N loss from adsorbed MoN(CO)₂ to give Mo(CO)₂* and N* on β-Mo₂N(001) with Mo/N termination; optB88-vdW//rev-vdW-DF2 (remark: the same calculation in rev-vdW-DF2 missed its lab check; the barrier may be far too high, as the path may not begin at the reactant's lowest pose); activation energy from the adsorbed reactant 0.81 eV
reaction Mo(CH2CCH2)Cp(CO)2* → MoCp(CO)2* + CH2CCH2* on Mo(321); r2SCAN+rVV10//rev-vdW-DF2 (remark: the same calculation in rev-vdW-DF2 missed its lab check; the barrier may be too low, as DFT didn't follow the whole path); activation energy from the adsorbed reactant 1.17 eV
AlHCl* dissociation to AlH* + Cl* at the (111) surface of rhodium; RPBE//rev-vdW-DF2 (remark: a bond is so stretched that an adsorbate may be little more than its pieces; the barrier may be far too high, as the path may not begin at the reactant's lowest pose); activation energy from the adsorbed reactant 1.21 eV
decomposition of SiCl₂OH* to SiCl₂* + OH* on the Si-terminated (10-11) facet of hexagonal-phase MoSi₂; r2SCAN+rVV10//rev-vdW-DF2 (remark: the same calculation in rev-vdW-DF2 missed its lab check); activation energy from the adsorbed reactant 0.20 eV
the reaction SiClF* → SiCl* + F* on Si-terminated tetragonal WSi2(112); rev-vdW-DF2 (remark: this method missed its lab check); activation energy from the adsorbed reactant 0.74 eV
dissociation of adsorbed CH₃CHCHC(CH₃)O into adsorbed CH₃CCHC(CH₃)O and H on the Al/Ni-terminated NiAl(110) surface; RPBE//rev-vdW-DF2 (remark: the reactant is unbound in this method, so this means little); activation energy from the adsorbed reactant 0.86 eV
reaction Ta((CH3)3CN)(N(CH3)2)(NH2)* → Ta((CH3)3CN)(N(CH3)2)* + NH2* on N-terminated ε-TaN(10-11); r2SCAN+rVV10//rev-vdW-DF2 (remark: the same calculation in rev-vdW-DF2 missed its lab check); activation energy from the adsorbed reactant 1.04 eV
reaction Ru(CH3NC(CH3)NCH2)(Me-amd)* → Ru(Me-amd)* + CH3NC(CH3)NCH2* on Ru(0001), Me-amd: N,N'-dimethylacetamidinate; r2SCAN+rVV10//rev-vdW-DF2 (remark: the same calculation in rev-vdW-DF2 missed its lab check); activation energy from the adsorbed reactant 1.02 eV
reaction Al(acac)* → Al* + acac* on Al/Sc-terminated Al3Sc(111), acac: acetylacetonate; r2SCAN+rVV10//rev-vdW-DF2 (remark: the same calculation in rev-vdW-DF2 missed its lab check; DFT didn't follow the whole path); activation energy from the adsorbed reactant 1.05 eV
*CH₃C(CH)NCH → *CH₂C(CH)NCH + *H on CoSi₂(111) (Si-terminated); rev-vdW-DF2 (remark: this method missed its lab check); activation energy from the adsorbed reactant 1.00 eV
reaction Ti(CH3NCH2)(N(CH3)2)* → Ti(N(CH3)2)* + CH3NCH2* on Si-terminated TiSi(210) (axes b < c < a); optB88-vdW//rev-vdW-DF2 (remark: the same calculation in rev-vdW-DF2 missed its lab check; the saddle has no imaginary mode on a rigid slab); activation energy from the adsorbed reactant 1.32 eV
CH₃CH₂C* dissociation to CH₃CHC* + H* at the (111) surface of nickel; RPBE//rev-vdW-DF2; activation energy from the adsorbed reactant 1.03 eV